RPBE//rev-vdW-DF2 predicts that the reaction Ru(dmpd)2* → Ru(CH3C(CH)CHC(CH2)CH3)(dmpd)* + H* on Ru(0001) precovered with 10.1 H per nm² (1.59 nm² cell, dmpd: 2,4-dimethylpentadienyl) (remark: the search may have missed a lower arrangement of the layer; any barrier to entering the layer is left out) has a transition-state energy referenced to the vapor-phase reactant of 1.71 eV.